- PtPdSe2S2, 2D sheet, biaxial in-plane strain ε = +1.6%: PBE calculated Eg^dir 1.321 eV